First-principles data

gas-phase reaction Nb(tBu)Cl4 → NbCl4 + tBu; a collision-limit estimate on PBE0-D3(BJ) (remark: not checked against measurements); common logarithm of an upper bound on the high-pressure-limit rate constant in s⁻¹ at 200 °C: 8.3; common logarithm of an upper bound on the high-pressure-limit rate constant in s⁻¹ at 300 °C: 10.3; common logarithm of an upper bound on the high-pressure-limit rate constant in s⁻¹ at 400 °C: 11.6
amorphous In-Ga-Zn oxide (In:Ga:Zn = 5:1:3), O atom (bonded to 1 Ga and 3 Zn; 3.72 Å from the defect) at interstitial H (charge +1; as a hydroxyl; nearest metals Ga at 2.4 Å, Zn at 2.5 Å, Zn at 2.6 Å, Zn at 3.1 Å and Ga at 3.2 Å); DFT-r2SCAN (remark: such values missed their lab check; a learned potential made the glass; includes a lasting rearrangement of the glass); C_Q(¹⁷O): 1.48 MHz; η (EFG): 0.87
Ge, substitutional Re (Re_Ge), defects of charge -1 at 1×10²⁰ cm⁻³, 300 K, single-mode relaxation time approximation, no scattering by free electrons or holes; r2SCAN + T-matrix and Boltzmann transport (remark: this method missed its lab check on dopants that give free carriers); phonon frequency f_50 at 50% of the accumulated κph: 1.1 THz; cutoff phonon mean free path for 50% accumulation of κ_lat: 550 nm
gaseous ZrCp(NH2)2⁺, singlet, cation of: diamido(cyclopentadienyl)zirconium; ωB97X-D3(BJ); Hirshfeld charge on Zr: 0.90 e; net Hirshfeld charge on the C₅H₅ ligand: 0.24 e; Hirshfeld q(NH2) per ligand: -0.07 e
dissociation step H2(a) → 2 H(a) over Ru(10-15) with a Cp ligand density of 2.4 nm⁻², 1.69 nm² of surface per periodic cell; RPBE//rev-vdW-DF2 (remark: not checked against measurements; the search may have missed a lower arrangement of the layer); ΔE_rxn (species adsorbed separately): -0.57 eV
amorphous phase of In-Ga-Zn-O with 2:1:2 cation stoichiometry, O atom (bonded to 2 In and 1 Zn at 2.00 to 2.09 Å), pristine, quenched model 3; HSE06 on r2SCAN geometries (remark: such values missed their lab check; a learned potential made the glass); C_Q(¹⁷O): 4.90 MHz
COOH(a) → CO(a) + OH(a), θ-CuAl2(001), Al termination; harmonic transition-state theory on r2SCAN+rVV10//rev-vdW-DF2 (remark: the same calculation in rev-vdW-DF2 missed its lab check on barriers); log10(k1/s⁻¹), forward step, T = 200 °C: 7.2; log10(k1/s⁻¹), forward step, T = 300 °C: 8.1; log10(k1/s⁻¹), forward step, T = 400 °C: 8.8; log10 of the reverse rate constant in s⁻¹ at 300 °C, per site at unit coverages: 0.8
La-doped HfO2/SiO2 gate stack on Si(001), Si atom (bonded to 1 O at 1.67 Å and 3 Si at 2.33 to 2.43 Å; 0.6 Å into the Si from the Si/SiO2 interface at the channel's lower face) in a stack; HSE06 ΔSCF (remark: atoms' shifts narrowly missed their lab check; one small model of the interface; the frozen core made Si's shifts 12% too large in test molecules); ΔBE(Si 2p) vs. the mean in the Si interior: 0.96 eV
NH2NH/Ir(111) (methylcyclopentadienyl precoverage 1.2 nm⁻²), 1.61 nm² of surface per periodic cell; RPBE//rev-vdW-DF2 (remark: the same calculation in rev-vdW-DF2 missed its lab check on clean surfaces; the clean surface's cell may differ in width); change in E_ads with respect to the pristine surface (positive = less strongly bound): 0.35 eV
amorphous HfO2 with 6.7 OH per nm², HfCl4 adsorbed on a full inhibitor layer of HCOOH (bound by HCOOH + OH* → CHO2* + H2O; 6.7 per nm²), less one molecule per cell,, 1.19 nm² cell; transition-state theory on r2SCAN+rVV10 (remark: not checked against measurements; one patch of a glass that a learned potential made; with estimated vibrations); activation energy of non-dissociative desorption at 250 °C (Arrhenius): 1.31 eV; log10 of the prefactor of molecular desorption in s⁻¹ at 250 °C: 18.2; log10 of the rate coefficient for molecular desorption in s⁻¹ at 150 °C: 2.6; log10 of the rate coefficient for molecular desorption in s⁻¹ at 250 °C: 5.6; log10 of the rate coefficient for molecular desorption in s⁻¹ at 350 °C: 7.6
gas-phase dissociation ZrCl4(OMe2) → ZrCl4 + Me2O; r2SCAN-D4//ωB97X-D3(BJ) (remark: not checked against measurements); bond cleavage energy at 0 K: 0.69 eV
HNMe2 adsorbed on β-Si3N4(0001) with 6.0 OH and 6.0 NH per nm², coverage 0.67 per nm², intact; ωB97M-V//r2SCAN+rVV10 (remark: not checked against measurements; the surface is metastable, as it has a lower form); adsorption energy, negative when adsorption is favourable: -0.76 eV
amorphous InGaZnO4 cooled from the melt at 3 K/ps, In atom (bonded to 6 O; 3.63 Å from the defect) at an O vacancy holding two H (charge +2; as one H on metal and a hydroxyl; the missing O was bonded to 2 In and 1 Ga; nearest metals Ga at 1.9 Å, In at 2.0 Å, In at 2.3 Å, Ga at 3.3 Å and Zn at 3.6 Å); LAK on r2SCAN geometries (remark: such values missed their lab check, which had only other elements; a learned potential made the glass); ¹¹⁵In nuclear quadrupole coupling constant (C_Q): 197 MHz
stepped (000-1) surface of 4H-SiC (bilayer step height), all other surface sites capped by H, reaction B(CH3)3(g) → B(CH3)2* + CH3* (dissociative adsorption) at two neighbouring atoms of a step's edge (bare Si and bare Si), cell cross-section 2.62 nm² parallel to the surface; ωB97M-V//r2SCAN+rVV10 (remark: r2SCAN+rVV10 missed its lab check on barriers; a spin crossing wasn't calculated; a structure isn't fully relaxed; its electronic state is in doubt); ETS − E(separated reactants): -1.26 eV
amorphous SiO2 with 4.1 OH per nm², pyridine adsorbed, 1.45 nm² cell; transition-state theory on HSE06-D3(BJ)//r2SCAN+rVV10 (remark: not checked against measurements; one patch of a glass that a learned potential made; the slab has a lower form); activation energy of non-dissociative desorption at 250 °C (Arrhenius): 1.19 eV; log10 of the rate coefficient for molecular desorption in s⁻¹ at 150 °C: 2.5; log10 of the rate coefficient for molecular desorption in s⁻¹ at 250 °C: 5.3; log10 of the rate coefficient for molecular desorption in s⁻¹ at 350 °C: 7.1; log10 of the rate coefficient for molecular desorption in s⁻¹ at 450 °C: 8.4
electron-attachment-induced NH2 loss from gas-phase SnCl3(NH2) giving SnCl3⁻; ωB97M-V//ωB97X-D3(BJ) (remark: not checked against measurements); minimum energy thermochemically required for the reaction at 0 K: -1.06 eV